Crystal & Space group & Theory & Result \\
\hline
triclinic Ga$_{12}$NiO$_{19}$ & #1 & HSE06 & theoretical minimum direct energy gap 3.40 eV; theoretical band gap in the presence of spin-orbit coupling 3.34 eV \\
rhombohedral Hf$_{8}$ThSe$_{18}$ & #166 & r²SCAN+rVV10 & net spin moment 0.00 Bohr magnetons per atom \\